{"formula": "Fe1 Ge1 Rh1 Ru1", "sg": "F-43m, no. 216", "xc": "r2SCAN", "Fe–Ru nearest-neighbor distance [Å]": 2.59, "Rh–Ge nearest-neighbor distance [Å]": 2.59, "Ru–Ge nearest-neighbor distance [Å]": 2.59}
{"formula": "F6 Fe1 Rb2 Sb1", "sg": "I4/mmm, no. 139", "xc": "r2SCAN+U", "Fe–F nearest-neighbor distance [Å]": 1.95, "Sb–F nearest-neighbor distance [Å]": 2.18, "Rb–F nearest-neighbor distance [Å]": 3.09}
{"formula": "Ag1 Au4 Cu7", "sg": "C2/m, no. 12", "xc": "r2SCAN", "minimum Cu–Cu interatomic distance [Å]": 2.47, "Cu–Au nearest-neighbor distance [Å]": 2.53, "Cu–Ag nearest-neighbor distance [Å]": 2.62}
{"formula": "Ba3Zn2Ge3", "sg": "Cmcm", "xc": "r2SCAN", "Zn–Ge nearest-neighbor distance [Å]": 2.64, "minimum Ge–Ge interatomic distance [Å]": 2.65, "Ba–Zn nearest-neighbor distance [Å]": 3.28, "Ba–Ge nearest-neighbor distance [Å]": 3.29}
{"formula": "ScFe2Pt9", "sg": "P4/mmm", "xc": "r2SCAN", "Fe–Pt nearest-neighbor distance [Å]": 2.73, "minimum Pt–Pt interatomic distance [Å]": 2.73, "Sc–Pt nearest-neighbor distance [Å]": 2.78}
{"formula": "Cu1 Pb1 S1 Se2 Y1", "sg": "Cmcm, no. 63", "xc": "r2SCAN", "Cu–S nearest-neighbor distance [Å]": 2.39, "Cu–Se nearest-neighbor distance [Å]": 2.46, "Y–S nearest-neighbor distance [Å]": 2.74, "Pb–S nearest-neighbor distance [Å]": 3.07}
{"formula": "Na2 Np1 O6 Sn1", "sg": "P2_1/c, no. 14", "xc": "r2SCAN", "Np–O nearest-neighbor distance [Å]": 2.06, "Sn–O nearest-neighbor distance [Å]": 2.06, "Na–O nearest-neighbor distance [Å]": 2.37}
{"formula": "Ag2 As2 K1 Rb3", "sg": "Pm, no. 6", "xc": "r2SCAN+rVV10", "Ag–As nearest-neighbor distance [Å]": 2.54, "K–As nearest-neighbor distance [Å]": 3.46, "Rb–As nearest-neighbor distance [Å]": 3.47, "Rb–K nearest-neighbor distance [Å]": 3.50, "minimum Rb–Rb interatomic distance [Å]": 3.52}
{"formula": "As8 Ga9 N1", "sg": "P1, no. 1", "xc": "r2SCAN", "Ga–N nearest-neighbor distance [Å]": 2.01, "Ga–As nearest-neighbor distance [Å]": 2.39}
{"formula": "Ga3 Pd1 Sr2 Zn4", "sg": "P-4m2, no. 115", "xc": "r2SCAN", "Pd–Zn nearest-neighbor distance [Å]": 2.55, "Zn–Ga nearest-neighbor distance [Å]": 2.55, "Sr–Ga nearest-neighbor distance [Å]": 3.33}
{"formula": "Cl4 Cu2 K1", "sg": "Fddd, no. 70", "xc": "r2SCAN+rVV10", "Cu–Cl nearest-neighbor distance [Å]": 2.33, "K–Cl nearest-neighbor distance [Å]": 3.00}
{"formula": "SrMg2Zn3", "sg": "Cmcm", "xc": "r2SCAN", "minimum Zn–Zn interatomic distance [Å]": 2.46, "Mg–Zn nearest-neighbor distance [Å]": 2.72, "Sr–Zn nearest-neighbor distance [Å]": 3.36}
{"formula": "Fe4 Nb5 Si4", "sg": "I4/m, no. 87", "xc": "r2SCAN", "Fe–Si nearest-neighbor distance [Å]": 2.35, "Nb–Si nearest-neighbor distance [Å]": 2.59}
{"formula": "Hf1 In1 Pt1 Rh1", "sg": "F-43m, no. 216", "xc": "r2SCAN", "Hf–Pt nearest-neighbor distance [Å]": 2.82, "Hf–Rh nearest-neighbor distance [Å]": 2.82, "Rh–In nearest-neighbor distance [Å]": 2.82}
{"formula": "Mg2In3Ga4", "sg": "P-1", "xc": "r2SCAN", "minimum Ga–Ga interatomic distance [Å]": 2.62, "In–Ga nearest-neighbor distance [Å]": 2.79, "Mg–Ga nearest-neighbor distance [Å]": 2.80}
{"formula": "Rb2Pu2F7", "sg": "Cmmm", "xc": "r2SCAN+U", "Pu–F nearest-neighbor distance [Å]": 2.42, "Rb–F nearest-neighbor distance [Å]": 2.70}